DFT results

When a Zn atom (bonded to 4 O; 2.70 Å from the defect) at interstitial H (charge +1; as a hydroxyl; nearest metals Ga at 2.4 Å, Zn at 2.5 Å, Zn at 2.7 Å, Zn at 2.7 Å and Zn at 3.2 Å) in a-InGaZnO₄ at a low density of 4.75 g/cm³ is calculated with LAK on r2SCAN geometries (remark: such values missed their lab check; a learned potential made the glass), the C_Q(⁶⁷Zn) is 28.8 MHz.
When a Zn atom (bonded to 4 O; 2.47 Å from the defect) at an O vacancy (charge 0; the missing O was bonded to 1 In and 3 Zn; nearest metals Zn at 1.5 Å, Zn at 1.7 Å, In at 1.9 Å, Zn at 2.5 Å and Zn at 3.6 Å) in amorphous In-Ga-Zn oxide (In:Ga:Zn = 1:1:4) is calculated with HSE06 on r2SCAN geometries (remark: such values missed their lab check; a learned potential made the glass), the C_Q(⁶⁷Zn) is 28.7 MHz.
When a Zn atom (bonded to 3 O and 1 H; to 4 O without the defect; 2.04 Å from the defect) at an O vacancy holding one H (charge -1; as H on metal; the missing O was bonded to 1 In, 1 Ga and 2 Zn; nearest metals Ga at 1.7 Å, Zn at 2.1 Å, In at 2.5 Å, Zn at 2.9 Å and Zn at 3.5 Å) in amorphous In-Ga-Zn oxide (In:Ga:Zn = 4:2:3) is calculated with LAK on r2SCAN geometries (remark: such values missed their lab check; a learned potential made the glass; it may ionize in a larger cell; metals trap two of the electrons, and in HSE06 such forms are almost never as stable as charge +1), the C_Q(⁶⁷Zn) is -40.9 MHz.
We ran LAK on r2SCAN geometries on a Zn atom (bonded to 4 O; 3.22 Å from the defect) at an O vacancy (charge 0; the missing O was bonded to 1 In and 3 Zn; nearest metals Zn at 1.7 Å, In at 1.9 Å, Zn at 2.1 Å, Zn at 2.4 Å and Zn at 3.2 Å) in amorphous ternary oxide containing indium and zinc in a mole ratio of 1 to 3 (remark: such values missed their lab check; a learned potential made the glass; it may ionize in a larger cell) and found that its C_Q(⁶⁷Zn) is -21.1 MHz.
We ran LAK on r2SCAN geometries on a Zn atom (bonded to 4 O; 2.95 Å from the defect) at an O vacancy holding two H (charge +2; as one H on metal and a hydroxyl; the missing O was bonded to 3 In; nearest metals In at 2.1 Å, In at 2.2 Å, In at 2.9 Å, Zn at 3.5 Å and In at 3.6 Å) in amorphous In-Zn oxide (In:Zn = 1:5) (remark: such values missed their lab check; a learned potential made the glass) and found that its C_Q(⁶⁷Zn) is 33.3 MHz.
When a Zn atom (bonded to 3 O; to 4 O without the defect; 1.71 Å from the defect) at an O vacancy (charge 0; the missing O was bonded to 1 Ga and 2 Zn; nearest metals Ga at 1.6 Å, Zn at 1.6 Å, Zn at 1.7 Å, Zn at 3.2 Å and Ga at 3.3 Å) in amorphous ternary oxide containing gallium and zinc in a mole ratio of 1 to 5 is calculated with LAK on r2SCAN geometries (remark: such values missed their lab check; a learned potential made the glass), the C_Q(⁶⁷Zn) is 16.6 MHz.
When a Zn atom (neighbours O at 1.90, 1.97 and 2.02 Å; H at 1.72 Å; nearest metal Zn at 2.75 Å; 1.72 Å from the defect) at an O vacancy holding one H (charge -1; as H on metal; the missing O was bonded to 1 In and 2 Zn; nearest metals Zn at 1.8 Å, Zn at 2.0 Å, In at 2.2 Å, In at 3.2 Å and Zn at 3.3 Å) in amorphous ternary oxide containing indium and zinc in a mole ratio of 1 to 2 is calculated with LAK on r2SCAN geometries (remark: such values missed their lab check; a learned potential made the glass; it may ionize in a larger cell; metals trap two of the electrons, and in HSE06 such forms are almost never as stable as charge +1), the C_Q(⁶⁷Zn) is 11.1 MHz and the electric field gradient asymmetry parameter is 0.38.
We ran r2SCAN meta-GGA on a Zn atom (bonded to 4 O; 3.31 Å from the defect) at interstitial H (charge -1; as H on metal; nearest metals Zn at 1.8 Å, In at 1.9 Å, Ga at 2.7 Å, In at 3.2 Å and Ga at 3.2 Å) in amorphous In-Ga-Zn oxide (In:Ga:Zn = 1:3:2) (remark: such values missed their lab check; a learned potential made the glass; usually not the lowest form at this charge) and found that its C_Q(⁶⁷Zn) is 23.8 MHz and its electric field gradient asymmetry parameter is 0.68.
We ran LAK on r2SCAN geometries on a Zn atom (bonded to 4 O; 3.55 Å from the defect) at an O vacancy holding two H (charge 0; as two H on metals; the missing O was bonded to 2 Ga and 1 Zn; nearest metals Ga at 1.8 Å, Zn at 1.9 Å, Ga at 2.2 Å, Zn at 3.2 Å and Ga at 3.2 Å) in amorphous Ga-Zn oxide (Ga:Zn = 1:1) (remark: such values missed their lab check; a learned potential made the glass) and found that its C_Q(⁶⁷Zn) is 17.2 MHz.
We ran LAK on r2SCAN geometries on a Zn atom (bonded to 4 O at 1.91 to 2.05 Å) in a-In–Ga–Zn–O with cation ratio In:Ga:Zn = 1:1:2 (pristine, quenched model 6) (remark: such values missed their lab check; a learned potential made the glass) and found that its C_Q(⁶⁷Zn) is -17.4 MHz.